At the WC level, a La dopant on a Sr site (LaSr) in cubic perovskite strontium titanate (1 in every 8 substituted) shows a theoretical widest band gap in the vicinity of the Fermi level of 2.044 eV and a theoretical energy gap between occupied and unoccupied states of 0.000 eV. As measured, undoped SrTiO3 (Pm-3m) has a band gap of 3.2 eV (298 K).
According to DFT-HSE06, Pb substituting for Ga (site 1 of 3) in Ga3Al5P8 (space group R3m) (1 in 9) has a theoretical widest band gap in the vicinity of the Fermi level of 1.105 eV, a theoretical energy gap between occupied and unoccupied states of 0.091 eV and a maximum local spin moment of 0.117 Bohr magnetons.